Computed values

Crystal & Functional & Remark & log10(k$_{f}$/s⁻¹) at 200 °C & log10(k$_{f}$/s⁻¹) at 300 °C & log10(k$_{f}$/s⁻¹) at 400 °C & log10 of the reverse rate coefficient in s⁻¹ per surface site at 300 °C, for unit coverages of the reacting species \\
\hline
the reaction CH2CH* → CH2C* + H* on Al/Rh-terminated RhAl(110) & harmonic transition-state theory on r2SCAN+rVV10//rev-vdW-DF2 & the same calculation in rev-vdW-DF2 missed its lab check on barriers & 8.6 & 9.4 & 10.0 & 9.5 \\